| formula | symmetry | case | theory | result |
|---|---|---|---|---|
| ScCoSn | No. 62 | - | DFT-r2SCAN | D_calc 6.64 g/cm3; ΔE vs. competing phases 23 meV per atom; atomisation energy per atom 4.43 eV/atom; N(EF) 0.32 per eV per atom |
| HfNb3C4 | No. 221 | dilute Cl solute | DFT-r2SCAN | C-site substitutional solution enthalpy of Cl 0.70 eV; heat of solution of chlorine on the carbon sublattice at the solubility limit 2.78 eV; relaxation volume of Cl on the C site 13.9 Å3 |
| Mn4Fe3Al | No. 71 | - | DFT-r2SCAN | E(lowest non-FM order) − E(FM) -113.3 meV per magnetic atom |
| Rh3Cu2Sb | No. 189 | (10-10) face | r2SCAN+rVV10 | specific surface energy 2.15 J m-2 |
| Rb5O2F | Cmcm | - | DFT-r2SCAN | magnetization M 0.00 Bohr magnetons per atom |
| FeRh6In3 | No. 11 | (10-1) face | DFT-r2SCAN | specific surface energy 1.65 J m-2 |
| In2SnTe | No. 122 | start: HSE06 | G0W0@HSE06 | minimum direct energy gap Eg from HSE06-based G₀W₀ 0.23 eV; G0W0 offset of the lowest direct gap above the band gap (HSE06 starting point) 0.00 eV |
| Sr3Sb2O8 | No. 166 | (11-23) face | DFT-r2SCAN | specific surface energy 0.61 J m-2 |
| Ta3AlN | No. 63 | (001) face | DFT-r2SCAN | specific surface energy 2.30 J m-2 |
| Na2NiTiO4 | No. 10 | - | r2SCAN+U | largest site-resolved magnetic moment 1.68 μ_B; saturation magnetisation μ_0M_s 0.00 T; E(lowest non-FM order) − E(FM) -4 meV per magnetic atom |
| In5P3Te3 | No. 25 | - | DFT-HSE06 | calculated smallest direct gap 0.30 eV; calculated band-gap energy (incl. SOC) 0.28 eV |
| NdPdAs | No. 194 | (10-12) face | DFT-r2SCAN | vacuum work function 3.32 eV |